Calculated properties

Within SCAN, orthorhombic Na₂MnBr₂Cl₂ in Pmm2 (remark: doubtful) is found to have a mean electron mass of 2.22 electron masses.